bilayer of GaSe-type GaInS2 (S-Ga-In-S from the bottom) on SnSe2 in AbC BccB stacking, sites labeled bottom to top, uppercase for anions and lowercase for cations, strained to the same lattice parameter
functional: LDA
remark: not checked against measurements
valence band maximum with respect to the top-surface vacuum level: -6.232 eV
CB edge position vs. top vacuum level: -5.652 eV

TeO2 glass, reaction Te-O + HF → Te-F + H-O of one molecule with one Te-O bond, a single typical 1.99 Å bond between the attacked Te (bound to 4 O) and the leaving O (bound to 2 Te, bond angle 126°)
functional: r2SCAN+rVV10
remark: this method missed its lab check on reaction energies; a learned potential made the glass; other bonds change too; the molecule splits at another bond first; the attacked bond doesn't fully break
G(products) − G(reactants) at 25 °C with each gas at 1 bar: 0.95 eV
G(products) − G(reactants) at 400 °C with each gas at 1 bar: 1.47 eV
G(products) − G(reactants) at 900 °C with each gas at 1 bar: 2.15 eV

I adatom on acetylacetonate-covered Ru(0001) (2.5 ligands nm⁻²), 1.59 nm² cell, acac: acetylacetonate
functional: rev-vdW-DF2
remark: this method missed its lab check on clean surfaces; the clean surface's cell may differ in width
ΔE_ads relative to the clean surface (positive = weaker adsorption): 0.30 eV

OCCH2CO(ads) → CH2CO(ads) + CO(ads) on Ir(100)
functional: r2SCAN+rVV10//rev-vdW-DF2
remark: not checked against measurements
reaction energy relative to isolated adsorbed species, without coadsorbate interactions: -1.25 eV

amorphous In-Ga-Zn oxide (In:Ga:Zn = 1:4:1), In atom (neighbours O at 2.08, 2.11, 2.12, 2.16 and 2.16 Å; nearest metal Ga at 3.10 Å; 5.75 Å from the defect) at an O vacancy holding one H (charge 0; as H on metal; the missing O was bonded to 1 In, 1 Ga and 1 Zn; nearest metals In at 1.9 Å, Ga at 1.9 Å, Zn at 2.3 Å, Ga at 3.5 Å and Ga at 3.7 Å)
functional: LAK on r2SCAN geometries
remark: a learned potential made the glass; it may ionize in a larger cell; this form is never the stable one in HSE06
s-orbital spin population in the atom's PAW sphere: 0.010 electrons
p-projected spin density integrated over the atomic PAW sphere: 0.002 electrons
l = 2 spin population in the atom's PAW augmentation sphere: 0.000 electrons

reaction Ti(CH3)2Cp2(g) + 1/2 Si2H6(g) → TiSi(s) + 16/7 CpH(g) + 3/2 H2(g) + 4/7 CH4(g)
functional: RPBE//rev-vdW-DF2
remark: this method missed its lab check, putting depositions too far uphill
reaction energy without zero-point or thermal corrections: -0.02 eV
reaction free energy at 200 °C with each gas at 1 bar: -1.92 eV
reaction free energy at 300 °C with each gas at 1 bar: -2.29 eV
reaction free energy at 400 °C with each gas at 1 bar: -2.65 eV

ZrN (zirconium nitride) (space group Fm-3m), under (001)[100] shear, all other stress components relaxed
functional: PBEsol
true stress in shear at 1.4% strain: 1.73 GPa
true stress in shear at 3.5% strain: 4.30 GPa
true stress in shear at 7% strain: 8.77 GPa
true stress in shear at 10.5% strain: 13.5 GPa
true stress in shear at 14% strain: 18.4 GPa
true stress in shear at 17.5% strain: 23.0 GPa

Si2Cl6 over fluorinated c-Y2O3(111) (bixbyite, 3.1 F_br per nm²), coverage 0.52 per nm², reacted: split into Si2Cl5 (on O and Y) and Cl (on Y), 1 Si-Cl bond opened
functional: rev-vdW-DF2//r2SCAN+rVV10
remark: not checked against measurements; other products may be lower
adsorption energy of the reacted state relative to the gas-phase molecule (negative if exothermic): -4.02 eV

Ga-Zn-O in the amorphous phase (Ga:Zn at. ratio 1:1), O atom (of those within 4 Å) whose 1s level changes most at an O vacancy (charge 0)
functional: r2SCAN with half a core hole
remark: such values missed their lab check; a learned potential made the glass; some sites include a lasting rearrangement of the glass
mean O K-edge absorption onset over the 4 sites bonded to 3 Ga (cross-section threshold 0.25 Mb, 1 eV broadening, calibrated to the measured ZnO peak): 532.64 eV
photon energy at which the O K-edge cross-section first reaches 0.25 Mb, averaged over the 6 sites bonded to 1 Ga and 2 Zn (1 eV broadening, calibrated to the measured ZnO peak): 531.74 eV
photon energy at which the O K-edge cross-section first reaches 0.25 Mb, averaged over the 5 sites bonded to 1 Ga and 3 Zn (1 eV broadening, calibrated to the measured ZnO peak): 532.14 eV
spectral center of mass of the oxygen K-edge XAS within 528–548 eV, after 1 eV broadening and alignment to the measured ZnO peak, mean over 32 sites: 539.03 eV
O K-edge absorption centroid (528–548 eV, 1 eV broadening, calibrated to the measured ZnO peak, minimum over 32 sites): 538.54 eV
highest O K-edge XAS centroid among 32 sites (528–548 eV window, 1 eV broadening, aligned to the experimental peak of ZnO): 539.46 eV

gas-phase dissociation BCl2(hfac)⁺ → BCl2⁺ + hfac, hfac: hexafluoroacetylacetonato
functional: ωB97M-V//ωB97X-D3(BJ)
remark: not checked against measurements
dissociation energy D_0: 2.69 eV

2×1-reconstructed Si(100) with each dimer atom terminated by one H, reaction Si-H* + NiCp2 → Si-Ni(C5H5)* + CpH (ligand exchange on a hydrogen-ended surface), 1.18 nm² slab cell
functional: transition-state theory on HSE06-D3(BJ)//r2SCAN+rVV10
remark: not checked against measurements; a spin crossing wasn't calculated; its electronic state is in doubt
common logarithm of the rate constant in s⁻¹ for the adsorbed reactant to cross the barrier at 100 °C: -3.7
common logarithm of the rate constant in s⁻¹ for the adsorbed reactant to cross the barrier at 200 °C: -0.3
common logarithm of the rate constant in s⁻¹ for the adsorbed reactant to cross the barrier at 300 °C: 1.9
common logarithm of the rate constant in s⁻¹ for the adsorbed reactant to cross the barrier at 400 °C: 3.5

β-Si3N4(0001) with 6.0 NH2/nm² and 6.0 NH/nm², band of the bend of NH bonded to two Si (mixed with the antisymmetric Si-N stretch of NH bonded to two Si; the 2nd highest in wavenumber of 3 such; one mode per cell) at the reacting site after the step N-H* + HfBr4 → N-HfBr3* + HBr, lateral cell size 1.5 nm²
functional: rev-vdW-DF2
remark: such values missed their lab check in r2SCAN+rVV10; the product may have lower forms
band position (harmonic approximation): 1127 cm-1

aqueous Hf(OH)3-OHf(OH)3 + F⁻ reaction (Hf–O cleavage, HfO2 cluster model), 2 extra explicit H2O, [etchant] = 1 M, incoming ligand coordinates to the metal first
functional: ωB97M-V/C-PCM//B3LYP-D4
remark: this method missed its lab check; includes the metal's uptake of water; the metal may hold too few waters; forms with a further bridge, which can be much lower, were left out
Gibbs free energy of the reactant complex relative to the separated reactants at 25 °C: -84.3 kJ mol⁻¹
Gibbs free energy change at 25 °C from the separated reactants to transition state 1 (Hf-F bond-forming step): -74.3 kJ mol⁻¹
Gibbs free energy of the first intermediate (bond intact, new non-water ligand on the metal) relative to the separated reactants at 25 °C: -158.7 kJ mol⁻¹
TS2 free energy referenced to the free reactants (H-transfer step, T = 25 °C): -104.4 kJ mol⁻¹
G(INT2) − G(separated reactants) at 25 °C (bond intact, new non-aqua ligand on the metal): -164.5 kJ mol⁻¹
G_rel of the 3rd TS (Hf–O bond scission with H transfer, T = 25 °C, zero at isolated reactants): -100.3 kJ mol⁻¹

aqueous [Ge(C2H4NO2)2(OH)4]²⁻, octahedral, singlet, ligand bound by 2 amine N; ligand, in any protonation state: glycinate
functional: B3LYP-D4/C-PCM with 12 explicit outer waters
average Ge–N(amine) bond length: 2.104 Å
⟨r(Ge–OOH)⟩: 1.885 Å
number of H-bonds donated by the solute to the outer waters: 2
number of hydrogen bonds accepted from outer-sphere water molecules: 10

FeSi-type ruthenium monosilicide (space group P213), interstitial palladium atom
functional: DD-RSH-CAM
nearest-neighbor Pd-Si distance (charge state 0): 2.13 Å
nearest-neighbor Pd-Si distance (charge state -1): 2.14 Å

[Fe(C6H19N4)(OH)(H2O)2]3+ in water, distorted octahedral, sextet, ligand bound by 3 amine N, protonated at amine N; ligand, in any protonation state: triethylenetetramine
functional: B3LYP-D4/C-PCM with no outer waters
bond length r(O-H) at the H bearing the most positive charge: 0.972 Å
zero-point energy: 901.1 kJ mol⁻¹
coordination number of Fe: 6

bare Cu2O(111), reaction Cu* + HCl(g) + PMe3(g) → Cu vacancy holding 1 H + CuCl(PMe3)(g) at a top Cu atom (originally bonded to 1 O), 1.24 nm² cell
functional: RPBE//r2SCAN+rVV10
remark: not checked against measurements; its electronic state is in doubt
energy of the overall reaction per atom removed: -1.40 eV

α-quartz germania, substitutional nitrogen impurity at the oxygen site complexed with a substitutional aluminum impurity at the germanium site, charge +1, C1 symmetry, local vibrational mode: the highest of 5 found about its light atoms, mainly a stretch of O-N
functional: r²SCAN
proportion of the vibrational mode's kinetic energy localised on the nitrogen of the defect: 0.57
modal KE fraction (O neighbour, 1.34 Å from defect N): 0.41
tilt of the defect N atom's oscillation direction away from the c-axis: 39 deg

amorphous SiO2 with 4.1 OH per nm², reaction O-H* + O-As(NMe2)2* → (O)2As(NMe2)* + HNMe2 (later ligand exchange; following O-H* + As(NMe2)3 → O-As(NMe2)2* + HNMe2; the grafted As is bonded to one O of the surface), 1.45 nm² cell
functional: r2SCAN+rVV10
remark: one patch of a glass that a learned potential made
outward dipole moment change Δμ per cell after the reaction step, relative to the surface before it, excluding any gas-phase product: -0.21 e Å

bixbyite In2O3 (space group Ia-3), Ru on In's site, charge +1, spin 1, on the In site with 6 O at a mean 2.18 Å, about Ci symmetry, nucleus: Ru with 6 O at 1.97 to 2.05 Å, part of the defect and with the most spin
functional: PBEsol on HSE06 geometries
remark: not checked against measurements
e²Qq/h for ¹⁰¹Ru: 137 MHz

free-standing monolayer h-BN with a four-atom hole (one N and its three neighbours) whose 6 rim atoms each carry one H, plus one adsorbed V atom, TS for passing through the sheet
functional: r2SCAN+rVV10
minimum V–H separation: 2.19 Å

SiH3CH3 adsorbed on Si-terminated tetragonal MoSi2(112) precovered with 5.6 I per nm², 1.24 nm² cell
functional: rev-vdW-DF2
remark: the surface itself rearranges; the search may have missed a lower arrangement of the layer
adsorbate C–H bond length: 1.10 Å
adsorbate C–Si bond length: 1.88 Å
maximum Si-H bond length within the adsorbate: 1.50 Å

clean GaAs(110) surface, reaction Ga(CH3)3(g) → Ga(CH3)2* + CH3* (dissociative adsorption; Ga(CH3)2 goes to the Bi atom and CH3 to the Ga atom) at two bonded surface atoms (bare Ga and bare Bi), 1.35 nm² slab cell
functional: transition-state theory on ωB97M-V//r2SCAN+rVV10
remark: r2SCAN+rVV10 missed its lab check on barriers; a barrierless path may exist
log10 of the rate in s⁻¹ per unoccupied site for gas-phase reactant at 1 Torr crossing the barrier at 400 °C: 2.0
log10 of the rate in s⁻¹ per unoccupied site for gas-phase reactant at 1 Torr crossing the barrier at 550 °C: 1.6
log10 of the rate in s⁻¹ per unoccupied site for gas-phase reactant at 1 Torr crossing the barrier at 700 °C: 1.4

complex of one oxygen vacancy and one added fluorine atom near the boundary between an amorphous Al2O3 film and bixbyite-phase In2O3(001), distance from interface 2 into the amorphous Al2O3: 0.0 Å
functional: HSE06
remark: one site in one model; a nearby site is lower; a lower state of another sort isn't counted; not checked against measurements
F binding energy at fixed charge state q = +1 (free-atom reference, positive = bound): 6.30 eV

h-BN (space group P63/mmc), C on B's site next to C on N's site, at the measured lattice, charge +1, spin 1/2, about C2v symmetry, nucleus: B with 3 N at 1.43 to 1.51 Å, 2.85 Å from the atom with the most spin, mean of 2 alike
functional: PBEsol on HSE06 geometries
¹¹B Fermi contact term A_iso: -2.64 MHz
dipolar hyperfine coupling T of ¹¹B (A∥ = a_iso + 2T): -0.29 MHz
e²qQ/h for ¹¹B: 3.29 MHz
Voronoi spin population of the atom: 0.005 electrons

H3PO4-induced Ge–O bond scission in GeF3-OSi(OH)3 (a cluster representing germanium silicate) in water, associative pathway, 3 additional explicit waters, etchant concentration 1 mol/L
functional: ωB97M-V/SMD//B3LYP-D4
remark: this method missed its lab check
ΔE_elec(separated reactants → TS4, H transfer): -105.4 kJ mol⁻¹
relative electronic energy of intermediate 4 (adduct, separated reactants = 0): -112.6 kJ mol⁻¹
ΔE_elec(TS5), H transfer, referenced to separated reactants: -100.3 kJ mol⁻¹
Eel(INT5, adduct) − Eel(separated reactants): -102.4 kJ mol⁻¹
electronic energy of transition state 6 with respect to the isolated reactants, Ge-O cleavage: -90.0 kJ mol⁻¹
electronic energy of the product complex relative to the isolated reactants: -100.2 kJ mol⁻¹

zinc-blende ZnSe (space group F-43m), interstitial H, net spin 0 μB at charge +1 and 1 μB at charge 0
functional: HSE06
remark: a lower electronic state was found; one charge is never the lowest (negative U); one vibration describes it poorly; such values missed their lab check
Huang–Rhys factor S for relaxation in charge state +1 from the geometry of charge state 0: 120
ħΩ (charge +1, +1/0 configuration coordinate): 23 meV
ħΩ (charge 0, +1/0 configuration coordinate): 24 meV

In-Ga-O in the amorphous phase (In:Ga at. ratio 2:1), In atom (bonded to 6 O; 3.94 Å from the defect) at an O vacancy holding two H (charge +2; as one H on metal and a hydroxyl; the missing O was bonded to 2 In and 2 Ga; nearest metals Ga at 1.9 Å, In at 2.2 Å, In at 2.3 Å, Ga at 3.3 Å and Ga at 3.5 Å)
functional: HSE06 on r2SCAN geometries
remark: such values missed their lab check, which had only other elements; a learned potential made the glass
¹¹⁵In C_Q: 317 MHz

the aqueous cleavage of the Si-H bond of Si(SiH3)3-H (a cluster model of silicon) by OH⁻, 4 further explicit waters, etchant at 1 mol/L, associative path
functional: ωB97M-V/SMD//B3LYP-D4
remark: this method missed its lab check; the change with temperature is unreliable
Gibbs energy of activation at 80 °C taken as the largest increase from the reactants or any preceding minimum: 86.1 kJ mol⁻¹
log10(k_Eyring/s⁻¹) per bond at 80 °C with 1 mol/L etchant: 0.1

amorphous In-Ga-Zn oxide (In:Ga:Zn = 2:3:1), Ga atom (bonded to 4 O; 3.99 Å from the defect) at interstitial H (charge +1; as a hydroxyl; nearest metals Zn at 2.3 Å, Zn at 2.4 Å, Ga at 2.4 Å, Ga at 2.5 Å and In at 3.0 Å)
functional: HSE06 on r2SCAN geometries
remark: such values missed their lab check; a learned potential made the glass
⁷¹Ga C_Q: -12.4 MHz

Ga-Zn-O in the amorphous phase (Ga:Zn at. ratio 1:5), O atom (bonded to 1 Ga and 3 Zn; 3.10 Å from the defect) at interstitial H (charge -1; as H on metal; nearest metals Zn at 1.7 Å, Zn at 1.7 Å, Ga at 2.9 Å, Zn at 3.2 Å and Zn at 3.2 Å)
functional: HSE06 on r2SCAN geometries
remark: such values missed their lab check; a learned potential made the glass; usually not the lowest form at this charge
C_Q(¹⁷O): 1.04 MHz

near-interface V_Si at Al2O3/4H-SiC(0001), 4H-SiC(0001) Si face against Al2O3, interface 1, 3.3 Å into the 4H-SiC, 4 C nearest neighbours
functional: r²SCAN
remark: one site in one model; the defect moves or rebonds away from this site; the same calculation in HSE06 missed its lab check
effective correlation energy U_eff at charge state +1: 0.72 eV
effective correlation energy U_eff at charge state 0: -0.49 eV
effective correlation energy U_eff at charge state -1: 0.64 eV